Simulation summary

Calculations on Au2BaZn4 (#62) with r2SCAN yield a formation energy of -0.40 eV per atom.
With r2SCAN, we obtain for Al7Ca3Pd4 (#12) a formation energy of -0.69 eV per atom.
With r2SCAN, we obtain for Fe2Ni8B (Immm) a formation energy of -0.05 eV per atom.
With r²SCAN+rVV10, we obtain for Bi2HgNa4 (#166) a formation energy of -0.36 eV per atom.
With r2SCAN, we obtain for TbPt2Si (Pnma) a formation energy of -1.26 eV per atom.
Calculations on HfSb6Y5 (#12) with r²SCAN+rVV10 yield a formation energy of -1.25 eV per atom.
With r2SCAN, we obtain for Al4Mo3Si2 (#5) a formation energy of -0.33 eV per atom.
Calculations on FeNaO6Se2 (#62) with r²SCAN+U yield a formation energy of -1.35 eV per atom.
With r²SCAN+rVV10, we obtain for EuI3Tl (#63) a formation energy of -1.41 eV per atom.
Calculations on Cs3Y2US6 (C2/m) with r²SCAN+rVV10 yield a formation energy of -2.03 eV per atom.
With r²SCAN+rVV10, we obtain for La2SrTe4 (#122) a formation energy of -1.93 eV per atom.
With r²SCAN+rVV10, we obtain for C21H18Si (#2) a formation energy of 0.05 eV per atom.
Calculations on Cs2HgP2S6 (#166) with r²SCAN+rVV10 yield a formation energy of -0.68 eV per atom.
Calculations on Ca2La5Si2 (#64) with r2SCAN yield a formation energy of -0.34 eV per atom.
Calculations on F9Hg2LiRb3 (#164) with r2SCAN yield a formation energy of -2.31 eV per atom.
With r2SCAN, we obtain for CMg4N4 (#62) a formation energy of -0.77 eV per atom.